hybrid DFT (HSE06) run on interstitial hydrogen near the interface of an Al2O3 layer on In-terminated InP(001), 0.5 Å into the amorphous Al2O3 from interface 2, the lower cation-terminated (001) face of InP against Al2O3, bonded to 1 O at charge +1 (remark: one site in one model; shallow levels aren't counted; includes a wider rearrangement of the stack) finished: stable charge state across the InP band gap = 1 e